r2SCAN run on mu-Nb₇Ni₆, +2% uniaxial strain along [1-100] finished: N(E) within ~0.4 eV of E_F = 1.008 states/eV per atom, strain energy per atom = 4.231 meV per atom, uniaxial stress (tension positive) = 5.066 GPa
PET-OMat-S (machine-learned potential) run on Mn₄Co₈Ge₃Si in No. 166 finished: atomic volume = 11.6 Å^3/atom
LAK run on AlB₂N₂As in No. 42 (remark: doubtful: it includes the strain energy of another functional's geometry) finished: formation energy from the elements = -0.55 eV atom⁻¹
PBEsol run on LaLi3Al2 in P6/mmm finished: atomic volume = 20.5 Å^3/atom
OFR2 run on C6H9N3S2 in P21, -3% biaxial strain in the (001) plane finished: m_e* = 2.26 m_e
PBEsol run on Au₂HfSSe₂ in No. 12 finished: atomic volume = 22.2 Å^3/atom
HSE06 run on ScV₂ in No. 191, +3% biaxial strain in the (0001) plane finished: atomic volume = 16.9 Å^3/atom
PBEsol run on Co₂CuAl₄ in No. 166 finished: formation energy from the elements = -0.42 eV atom⁻¹
PBEsol run on MnFe₃In₄ in No. 123 finished: shear sound speed (polycrystalline) = 2.053 km/s, θ_D from elastic constants = 272.8 K
r2SCAN run on CaScAu in P-62m finished: theoretical energy band gap = 0.00 eV
r2SCAN+rVV10 run on Hf₂WV₂Se₁₀ in No. 164 finished: N(E) within ~0.4 eV of E_F = 0.412 states/eV per atom, spin polarisation in the vicinity of the Fermi level = 54.91 %, largest local spin magnetic moment μ_spin = 1.428 μB
MS2 run on LaY₂B₆ in No. 166 finished: N(E) within ~0.2 eV of E_F = 0.417 states/eV per atom
EAM (force field) run on NiCuAl₂ in No. 44, +2% biaxial strain in the (001) plane (remark: doubtful: it relaxed to a cell whose proportions differ from the given one's by over 8%) finished: atomic volume = 14.3 Å^3/atom
AM05+U+SOC run on CsMnBr₃ in No. 194 (remark: not the ground state) finished: theoretical energy band gap = 2.87 eV
SCAN run on VGe₂ in No. 139 finished: N(E) within ~0.2 eV of E_F = 0.419 states/eV per atom, Fermi velocity averaged over the Fermi surface = 5.072 10⁵ m/s
HSE06 run on Y3Cu4Ge4 in Immm, +1.5% uniaxial strain along [001] finished: strain energy per atom = 2.303 meV per atom, uniaxial stress (tension positive) = 2.737 GPa